DFT results

orthorhombic yttrium oxycarbonate (space group Cmcm, No. 63) by DFT (r2SCAN) → compression modulus 139 GPa
hexagonal Zr5Sn3N (space group P6_3/mcm, No. 193) by DFT (r2SCAN) → compression modulus 127 GPa
tetragonal TaPd9Ga2 (space group P4/mmm, No. 123) by DFT (r2SCAN) → compression modulus 185 GPa
zincblende magnesium telluride by DFT (r2SCAN) → compression modulus 37 GPa
Zn3SeS2 (space group Cmc21) by r²SCAN+rVV10 → compression modulus 76 GPa
trigonal NiRhBi2 (space group P-3m1, No. 164) by DFT (r2SCAN) → compression modulus 112 GPa
tetragonal barium manganese arsenide (space group I4/mmm, No. 139) by DFT (r2SCAN) → compression modulus 50 GPa
monoclinic In31NbTe16Se32 (space group Cm, No. 8) by r²SCAN+rVV10 → compression modulus 18 GPa
orthorhombic LuCoC2 (space group Amm2, No. 38) by r²SCAN+rVV10 → compression modulus 194 GPa
Gd2NiP2 (space group P63/mmc) by DFT (r2SCAN) → compression modulus 109 GPa
orthorhombic Sc5Si6 (space group Cmmm, No. 65) by DFT (r2SCAN) → compression modulus 106 GPa
AgGaTeSe (space group I212121) by r²SCAN+rVV10 → compression modulus 52 GPa